Computed values

Crystal; Symmetry; Theory; Occupation n_4d per Y atom; Centre of gravity of the occupied Y 4d states with respect to the top of the valence band [eV]; Occupation n_5d per Au atom; Centre of gravity of the occupied Au 5d states with respect to the top of the valence band [eV]; Occupation n_3p per S atom; Centre of gravity of the occupied S 3p states with respect to the top of the valence band [eV]
YAu2S4O16; C2/m; DFT-r2SCAN; 1.1; -6.45; 9.1; -4.11; 1.2; -7.85